Simulation summary

We ran r2SCAN meta-GGA on Li2Cs2GeO4 in #2 and found that its computed band gap Eg is 4.4 eV.
When Al4ZrC4 in #164 is calculated with r2SCAN meta-GGA, the mean on-site interatomic force constant (IFC) for Zr is 246 N/m, the mean on-site interatomic force constant (IFC) for Al is 250 N/m and the mean on-site interatomic force constant (IFC) for C is 271 N/m.
When CuZnS2O8 in #14 (T = 300 K) is calculated with r2SCAN meta-GGA, the phononic part of the thermal conductivity for heat flow along the crystallographic a axis is 2.4 W/mK, the b-direction phonon thermal conductivity kph is 2.9 W/mK and the lattice thermal conductivity along the c axis is 2.7 W/mK.
When Cd4OS3 in #31 is calculated with r2SCAN with spin–orbit coupling (remark: The undoped crystal's own electrons and holes change the coefficient by 10 μV/K or more up to 10¹⁸ per cm³ at 900 K, and the second set's often at heavier doping and lower temperature too. Those values hang on the gap, and on giving electrons and holes the same relaxation time. r2SCAN usually makes a gap too narrow. HSE06 gives these bands a gap of 1.77 eV), the undoped thermopower at 600 K with ∇T along a is -683 μV K⁻¹, the undoped thermopower at 900 K with ∇T along a is -470 μV K⁻¹, the undoped b-axis Seebeck coefficient at 600 K is -810 μV K⁻¹, the undoped b-axis Seebeck coefficient at 900 K is -534 μV K⁻¹, the intrinsic c-axis thermopower at 600 K is -846 μV K⁻¹ and the intrinsic c-axis thermopower at 900 K is -553 μV K⁻¹.
We ran r2SCAN+rVV10 on Cs3As2Cl9 in #164 and found that its Cs c-axis RMS displacement at 298 K is 0.162 angstrom, its u_rms,⊥c(Cs, 298 K) is 0.165 angstrom, its As c-axis RMS displacement at 298 K is 0.123 angstrom, its u_rms,⊥c(As, 298 K) is 0.131 angstrom, its Cl c-axis RMS displacement at 298 K is 0.157 angstrom and its u_rms,⊥c(Cl, 298 K) is 0.161 angstrom.
We ran r2SCAN meta-GGA on YbPrS3 in #63 (T = 600 K) and found that its cubic-to-harmonic force ratio in percent at classical thermal displacements is 26, its percent of heat-carrying phonon scattering due to four-phonon processes is 15 and its coherence contribution to lattice thermal conductivity in percent is 10.
When Tl2Mn(H2P2O7)2·2H2O in #2 is calculated with r2SCAN+U, the mean on-site interatomic force constant (IFC) for Tl is 25 N/m, the mean on-site interatomic force constant (IFC) for Mn is 148 N/m, the mean on-site interatomic force constant (IFC) for H is 215 N/m, the mean on-site interatomic force constant (IFC) for P is 1029 N/m and the mean on-site interatomic force constant (IFC) for O is 405 N/m.
We ran r2SCAN with spin–orbit coupling on electrons in the conduction band of AlCa3As3 in #62 and found that its 300 K Seebeck coefficient when doped to 1e+18 carriers per cubic centimeter is -414 μV K⁻¹, its 300 K Seebeck coefficient when doped to 1e+19 carriers per cubic centimeter is -223 μV K⁻¹ and its 300 K Seebeck coefficient when doped to 1e+20 carriers per cubic centimeter is -73 μV K⁻¹.